DFT results

When a nearest-neighbor Va_O–Al_Ga pair in β-gallium oxide (C2/m) (on the Ga site with 6 O neighbours at a mean 2.00 Å and the O site with 4 Ga neighbours at a mean 2.01 Å, net spin 0 μB at charge +2 and 1 μB at charge +1, in a metastable form at charge +1) is calculated with hybrid DFT (HSE06) (remark: one charge is never the lowest (negative U); it has rearranged away from the named sites; the pair isn't bound at some charges; such values missed their lab check), the relaxation energy (charge +2, from the geometry of charge +1) is 1.05 eV, the Huang Rhys factor (charge +2, from the geometry of charge +1) is 31, the effective phonon energy (charge +2, along the +2/+1 configuration coordinate) is 28 meV and the effective phonon energy (charge +1, along the +2/+1 configuration coordinate) is 22 meV.
We ran ωB97X-D3(BJ) on an intermediate of the gas-phase ligand exchange CoCl2 + AlI3 → CoClI + AlClI2 (quartet, with both the old and the new bonds) and found that its Co-Cl distance (bond that the reaction breaks) is 2.45 Å, its Co-Cl Mayer bond order (bond that the reaction breaks) is 0.42, its Al-I distance (bond that the reaction breaks) is 2.55 Å, its Al-I Mayer bond order (bond that the reaction breaks) is 0.82, its Co-I distance (bond that the reaction forms) is 2.69 Å and its Co-I Mayer bond order (bond that the reaction forms) is 0.55.
We ran DFT (r2SCAN) on an H atom (of a hydroxyl; nearest O at 0.996 and 1.77 Å; its O has Ga at 1.86 Å (which has 5 O), In at 2.24 Å (6 O)) at interstitial H (charge +1; as a hydroxyl; nearest metals Ga at 2.4 Å, In at 2.6 Å, In at 2.8 Å, In at 2.9 Å and Zn at 3.2 Å) in amorphous In-Ga-Zn oxide (In:Ga:Zn = 10:1:1) (remark: such values missed their lab check, which had only other elements; a learned potential made the glass; includes a lasting rearrangement of the glass) and found that its quadrupole coupling C_Q of ²H is 0.202 MHz and its field-gradient asymmetry η is 0.07.
When fcc Ir Σ7 (321)[-111] symmetrical tilt boundary containing Sn (one solute atom per 0.83 nm²) is calculated with DFT (r2SCAN) (remark: not checked against measurements), the free-surface segregation energy from a substitutional site in bulk Ir (negative if bound) (solute at its most stable site on either fracture surface) is -3.24 eV.
We ran r2SCAN+rVV10 on a lone Ta ad-atom on Au(111) (remark: the adatom is metastable, as it's lower once it enters or rearranges the surface) and found that its energy change on exchange with a surface atom is -2.701 eV.
We ran harmonic transition-state theory on rev-vdW-DF2 on SiH3Cl* → SiH3* + Cl* on the Si-terminated CoSi2(111) surface with 3.4 acac/nm² preadsorbed (1.49 nm² cell, acac: acetylacetonate) (remark: this method missed its lab check on clean surfaces' barriers; the layer has a lower arrangement that the search missed; the surface itself rearranges; the layer rearranges into a higher form than its reference, and a lower one may exist; only an estimate, as no saddle converged) and found that its log10 of the forward rate constant in s⁻¹ (200 °C) is 4.2, its log10 of the forward rate constant in s⁻¹ (300 °C) is 5.3, its log10 of the forward rate constant in s⁻¹ (400 °C) is 6.1 and its log10 of the reaction probability per collision from the gas (300 °C, if the layer doesn't block it) is -7.9.
When Be_i in TiSi2 (titanium disilicide) (Fddd) is calculated with PBEsol on r2SCAN geometries (remark: not checked against measurements), the solution energy (against bulk Be) is 0.99 eV.
We ran DFT (r2SCAN) on InP (F-43m) with B replacing 3.12% of the In atoms (6.1×10²⁰ cm⁻³) (periodic array of neutral dopants, at the undoped r2SCAN+rVV10 lattice, no spin-orbit coupling) (remark: the same calculation in HSE06 missed its lab check) and found that its theoretical change in the band gap on doping (between the host-like band edges) is -0.159 eV.